Relaxed structures from a DFT study of the gas-phase protolysis B(CH3)3 + N2H4 → B(CH3)2(NHNH2) + CH4

They can include metastable forms and fragments. Learned potentials proposed many of the starting structures.

A free molecule (1 B, 2 C, 9 H and 2 N atoms, singlet), relaxed in ωB97X-D3(BJ):
14
pbc="F F F"
C -1.102 -0.355 0.918
H -1.478 0.604 1.31
H -1.931 -0.819 0.353
H -0.909 -1.022 1.774
B 0.165 -0.239 -0.025
C 1.089 -1.494 -0.307
H 1.89 -1.31 -1.041
H 1.564 -1.836 0.629
H 0.49 -2.348 -0.669
N 0.49 0.972 -0.654
H 1.283 1.047 -1.271
N -0.195 2.21 -0.57
H -0.196 2.521 0.395
H -1.162 2.07 -0.843

The reactants' complex (1 B, 3 C, 13 H and 2 N atoms, singlet), relaxed in ωB97X-D3(BJ):
19
pbc="F F F"
C -0.354 -0.422 -1.567
H -0.642 -1.456 -1.82
H 0.473 -0.159 -2.253
H -1.225 0.203 -1.843
B 0.059 -0.351 0.002
C 1.35 -1.266 0.371
H 2.227 -1.074 -0.276
H 1.685 -1.154 1.419
H 1.103 -2.333 0.242
C -1.183 -0.542 1.03
H -2.069 0.08 0.803
H -0.911 -0.359 2.087
H -1.536 -1.586 0.984
N 0.619 1.198 0.252
H 1.437 1.358 -0.334
H 0.95 1.284 1.211
N -0.278 2.307 0.021
H -0.615 2.17 -0.929
H -1.09 2.105 0.601
